amorphous InGaZnO4 quenched at 3 K/ps, O atom (neighbours Ga at 1.87 Å (which has 4 O), Zn at 2.13 Å (4 O), In at 2.27 Å (5 O), In at 2.53 Å (4 O); 1.94 Å from the defect) at an O vacancy (charge +1; the missing O was bonded to 2 In and 1 Zn; nearest metals In at 2.0 Å, In at 2.1 Å, Zn at 2.1 Å, Ga at 2.9 Å and Zn at 3.4 Å) by r2SCAN meta-GGA (remark: not checked against measurements; a learned potential made the glass; this form is never the stable one in HSE06) => ¹⁷O isotropic hyperfine coupling constant -73.1 MHz, ¹⁷O HFC tensor principal value of least magnitude -66.9 MHz, intermediate-magnitude principal component of the oxygen-17 hyperfine interaction -67.2 MHz, principal value of A(¹⁷O) with the largest magnitude -85.1 MHz